Simulation summary

Crystal  Symmetry  Functional  Lowest zone-center optical phonon frequency (negative if imaginary) [cm-1]
Au₂HfS₃  #9  PET-OMat-S (machine-learned potential)  16.93
Co2Ni2SiGe  P-6m2  PET-OMat-S (machine-learned potential)  77.37